Calculated properties

| formula | system | theory | Sr–N(ammine) Wiberg bond order | lowest Sr–OH2 Wiberg bond index | Sr–H₂O Wiberg bond order (highest value) |
|---|---|---|---|---|---|
| [Sr(NH$_{3}$)(H$_{2}$O)$_{8}$]2+ in water | tricapped trigonal prismatic, singlet | ωB97M-V/SMD//B3LYP-D4 with no outer waters | 0.06 | 0.04 | 0.05 |